First-principles data

PET-MAD-S 1.6 (machine-learned potential) run on orthorhombic As2 Cu3 I2 Ta1 [Cmm2], (010)-plane biaxial strain: +1.5% finished: total energy per atom referenced to zero strain = 2.194 meV per atom, average in-plane normal stress (+ tensile, − compressive) = 0.890 GPa
PET-OMAD-S (machine-learned potential) run on tetragonal K2SnCl6, (001)-plane biaxial strain: +3.6% finished: total energy per atom referenced to zero strain = 3.203 meV per atom, average in-plane normal stress (+ tensile, − compressive) = 0.474 GPa
GFN1-xTB (tight binding) run on InGa2Al2P5 [R3m], +3% biaxial strain in the (11-20) plane finished: total energy per atom referenced to zero strain = 17.12 meV per atom, average in-plane normal stress (+ tensile, − compressive) = 3.905 GPa
DFT (PBE) run on WS2, sheet, +0.8% biaxial strain in its plane finished: total energy per atom referenced to zero strain = 1.870 meV per atom, mean normal membrane stress (tension positive) = 1.371 N/m
PET-OMAD-S (machine-learned potential) run on rhombohedral ordered Cd0.125Zn0.875Te [R3m], (0001) biaxial strain, ε∥ = +2%, ε⊥ = 0 finished: total energy per atom referenced to zero strain = 7.656 meV per atom, average in-plane normal stress (+ tensile, − compressive) = 2.036 GPa
SevenNet-0+D3(BJ) (machine-learned potential) run on trigonal As2 Ga3 Sb1 [P3m1], +2.25% shear deformation between [11-20] and [1-100] finished: total energy per atom referenced to zero strain = 0.857 meV per atom, shearing stress = 0.497 GPa
DFT (PBE) run on orthorhombic Al1 Ga2 P3 [Imm2], +6.75% shear deformation between [001] and [100] finished: total energy per atom referenced to zero strain = 18.63 meV per atom, shearing stress = 4.229 GPa
DFT (PBEsol) run on monoclinic ordered PbSe0.6Te0.4 [C2/m], (001) biaxial strain, ε∥ = +1%, ε⊥ = 0 finished: total energy per atom referenced to zero strain = 2.251 meV per atom, average in-plane normal stress (+ tensile, − compressive) = 1.190 GPa
DFT (PBE) run on beta-TaNO, [100] axis strained uniaxially by +2% finished: total energy per atom referenced to zero strain = 4.133 meV per atom, σ (uniaxial, tension positive) = 6.257 GPa
MACE-MPA-0 (machine-learned potential) run on orthorhombic C1 Ge4 Si5 [Imm2], (001)-plane biaxial strain: +0.5% finished: total energy per atom referenced to zero strain = 0.277 meV per atom, average in-plane normal stress (+ tensile, − compressive) = 0.465 GPa
PET-OMAD-S+D3(BJ) (machine-learned potential) run on hexagonal ordered W0.5Mo0.5SSe [P-6m2], (0001)-plane biaxial strain: +1% finished: total energy per atom referenced to zero strain = 3.061 meV per atom, average in-plane normal stress (+ tensile, − compressive) = 2.713 GPa
DFT-LDA run on orthorhombic Mo3 S2 Te6 V1 [Pmm2], (010)-plane biaxial strain: -1.5% finished: total energy per atom referenced to zero strain = 5.487 meV per atom, average in-plane normal stress (+ tensile, − compressive) = -2.473 GPa
PET-MAD-S 1.6 (machine-learned potential) run on rhombohedral N2 Nb3 [R-3m], (0001)-plane biaxial strain: +3% finished: total energy per atom referenced to zero strain = 15.99 meV per atom, average in-plane normal stress (+ tensile, − compressive) = 7.114 GPa
GFN1-xTB (tight binding) run on monoclinic Co3 Ni2 Si10 [C2/m], [001] axis strained uniaxially by -1% finished: total energy per atom referenced to zero strain = 0.633 meV per atom, σ (uniaxial, tension positive) = -1.420 GPa
PBE+D3(BJ) run on 2H-SnS2, [1-100] axis strained uniaxially by -2.4% finished: total energy per atom referenced to zero strain = 4.785 meV per atom, σ (uniaxial, tension positive) = -2.845 GPa
rigid-ion Morse (force field) run on trigonal ordered Mg0.5Zn0.5O [P3m1], (0001)-plane biaxial strain: +3% (remark: doubtful: it relaxed to a cell whose proportions differ from the given one's by over 8%) finished: total energy per atom referenced to zero strain = -4.823 meV per atom, average in-plane normal stress (+ tensile, − compressive) = -11.07 GPa